Calculated properties

CdI2-type TiCl2 (space group P-3m1), at 300 K / r2SCAN+U+rVV10 / frequency below which phonons contribute 50% of κL: 68 1/cm / frequency below which phonons contribute 90% of κL: 122 1/cm
β-lithium boronitride / r2SCAN / one-dimensional rms displacement of Li atoms at 0 K: 0.085 angstrom / one-dimensional rms displacement of B atoms at 0 K: 0.058 angstrom / one-dimensional rms displacement of N atoms at 0 K: 0.063 angstrom